Computed values

gaseous MoCpCl(CO)3, name: tricarbonylchloro(cyclopentadienyl)molybdenum | ωB97X-D3(BJ) | stockholder (Hirshfeld) charge on Mo 0.35 e | Cp ligand charge (Hirshfeld) 0.06 e | stockholder (Hirshfeld) charge on Cl -0.32 e | lowest carbonyl ligand Hirshfeld charge q(CO) -0.05 e | most positive Hirshfeld fragment charge of any coordinated CO -0.02 e
gaseous MoCpCl⁻, doublet, anion of: chloro(cyclopentadienyl)molybdenum | ωB97X-D3(BJ) | stockholder (Hirshfeld) charge on Mo 0.07 e | Cp ligand charge (Hirshfeld) -0.64 e | stockholder (Hirshfeld) charge on Cl -0.42 e | Hirshfeld spin population on the Mo atom 0.86 | Hirshfeld spin on Cp 0.14 | Hirshfeld spin population on the Cl atom 0.00
gaseous MoCp2Me⁻, singlet, anion of: bis(cyclopentadienyl)(methyl)molybdenum | ωB97X-D3(BJ) | stockholder (Hirshfeld) charge on Mo 0.35 e | partial charge per Cp ligand (Hirshfeld) -0.51 e | net Hirshfeld charge on the Me ligand -0.34 e
gaseous MoO2Cl(NMe2)⁻, doublet, anion of: chloro(dimethylamido)dioxomolybdenum | ωB97X-D3(BJ) | stockholder (Hirshfeld) charge on Mo 0.69 e | Hirshfeld partial charge on each oxygen atom -0.49 e | stockholder (Hirshfeld) charge on Cl -0.36 e | sum of Hirshfeld atomic charges in the dimethylamido ligand -0.34 e | Hirshfeld spin population on the Mo atom 0.79 | per-atom O Hirshfeld spin population 0.04
gaseous MoCl2(CO)2⁻, doublet, anion of: dicarbonyldichloromolybdenum | ωB97X-D3(BJ) | stockholder (Hirshfeld) charge on Mo 0.35 e | Hirshfeld partial charge on each chlorine atom -0.39 e | Hirshfeld charge per carbonyl ligand -0.29 e | Hirshfeld spin population on the Mo atom 0.73 | per-atom Cl Hirshfeld spin population 0.06 | Hirshfeld spin per CO 0.08
gaseous MoPhCl5, name: pentachloro(phenyl)molybdenum | ωB97X-D3(BJ) | stockholder (Hirshfeld) charge on Mo 0.70 e | Hirshfeld charge on the phenyl ligand -0.03 e | Hirshfeld q_min(Cl) -0.16 e | highest Hirshfeld charge on any Cl atom -0.10 e
gaseous MoClBr4, name: tetrabromochloromolybdenum | ωB97X-D3(BJ) | stockholder (Hirshfeld) charge on Mo 0.55 e | stockholder (Hirshfeld) charge on Cl -0.03 e | Hirshfeld partial charge on each bromine atom -0.13 e | Hirshfeld spin population on the Mo atom 0.85 | Hirshfeld spin population on the Cl atom -0.01 | per-atom Br Hirshfeld spin population 0.04
gaseous MoOF⁻, triplet, anion of: fluorooxomolybdenum | ωB97X-D3(BJ) | stockholder (Hirshfeld) charge on Mo -0.12 e | stockholder (Hirshfeld) charge on O -0.50 e | stockholder (Hirshfeld) charge on F -0.39 e | Hirshfeld spin population on the Mo atom 2.03 | Hirshfeld spin population on the O atom -0.05 | Hirshfeld spin population on the F atom 0.02
gaseous MoO2MeCl, name: chloro(methyl)dioxomolybdenum | ωB97X-D3(BJ) | stockholder (Hirshfeld) charge on Mo 0.90 e | Hirshfeld partial charge on each oxygen atom -0.32 e | net Hirshfeld charge on the Me ligand -0.08 e | stockholder (Hirshfeld) charge on Cl -0.17 e
gaseous Mo(MeCp)(CO)2⁺, triplet, cation of: dicarbonyl(methylcyclopentadienyl)molybdenum | ωB97X-D3(BJ) (remark: a ground state's spin is unsure) | stockholder (Hirshfeld) charge on Mo 0.57 e | q_Hirshfeld(MeCp) 0.30 e | Hirshfeld charge per carbonyl ligand 0.07 e | Hirshfeld spin population on the Mo atom 1.58 | integrated Hirshfeld spin density on the methylcyclopentadienyl ligand 0.15 | Hirshfeld spin per CO 0.13
gaseous Mo(NH2)4⁺, doublet, cation of: tetraamidomolybdenum | ωB97X-D3(BJ) | stockholder (Hirshfeld) charge on Mo 0.95 e | Hirshfeld fragment charge of each amide (NH2) ligand 0.01 e | Hirshfeld spin population on the Mo atom 0.87 | Hirshfeld spin population of each amido (NH₂) group 0.03
gaseous Mo(CF3)F5, name: pentafluoro(trifluoromethyl)molybdenum | ωB97X-D3(BJ) | stockholder (Hirshfeld) charge on Mo 1.05 e | net charge on the trifluoromethyl ligand from Hirshfeld population analysis -0.08 e | min. Hirshfeld charge, single terminal F on central Mo -0.19 e | most positive Hirshfeld partial charge on a single terminal F at the Mo centre -0.17 e